{"formula": "orthorhombic ZnIn2S4", "sg": "Aem2", "xc": "PBEsol", "mean electron mass [electron masses]": 0.17}
{"formula": "Rb2MnTe2", "sg": "Ibam", "xc": "PBEsol+U", "largest spin moment on one atom [μB]": 4.500}
{"formula": "monoclinic Ta2Nb3TiC6", "sg": "Pm", "xc": "LDA", "remark": "doubtful: it includes the strain energy of another functional's geometry", "energy of formation [eV per atom]": -0.76}
{"formula": "monoclinic GaAlO3", "sg": "Cm", "xc": "mBJ", "mean electron mass [electron masses]": 0.39}
{"formula": "rhombohedral Li2BiNbO6", "sg": "R-3", "xc": "PET-OMAD-S (machine-learned potential)", "shear modulus (Hill average) [GPa]": 72.46, "Young's modulus (Hill average) [GPa]": 180.7, "elastic constant C11 [GPa]": 209.9, "elastic constant C12 [GPa]": 48.11, "elastic constant C13 [GPa]": 88.22, "elastic constant C33 [GPa]": 207.2}
{"formula": "monoclinic ZrTi3O8", "sg": "P2", "case": "+0.8% [001] uniaxial strain", "xc": "PBEsol", "remark": "doubtful", "mean electron mass [electron masses]": 3.83}
{"formula": "orthorhombic In3PSb2", "sg": "Imm2", "case": "-0.75% [100] uniaxial strain", "xc": "revPBE", "energy relative to the unstrained cell [meV/atom]": 0.471, "uniaxial stress, positive in tension [GPa]": -0.454}
{"formula": "rhombohedral InGa2AlO6", "sg": "R3", "xc": "PBE0@PBE", "calculated band gap [eV]": 4.66}
{"formula": "tetragonal HfTi3Nb2N6", "sg": "P4/mmm", "xc": "r2SCAN", "density of states within about 0.4 eV of the Fermi level [states/eV per atom]": 0.415}
{"formula": "monoclinic Pd2Ni2SiGe3", "sg": "Pm", "xc": "SevenNet-0 (machine-learned potential)", "shear modulus (Hill average) [GPa]": 26.63, "Young's modulus (Hill average) [GPa]": 75.30, "Poisson's ratio (Hill average)": 0.414, "longitudinal speed of sound in a polycrystal [km/s]": 4.717, "transverse speed of sound in a polycrystal [km/s]": 1.810, "elastic Debye temperature [K]": 249.4}
{"formula": "orthorhombic CoAg2Cu", "sg": "Pmm2", "case": "pressurized to 12 GPa", "xc": "PBEsol", "volume [Å³ per atom]": 13.0}
{"formula": "SnSiO4", "sg": "Cmmm", "case": "at 4 GPa", "xc": "PBE", "volume [Å³ per atom]": 10.0}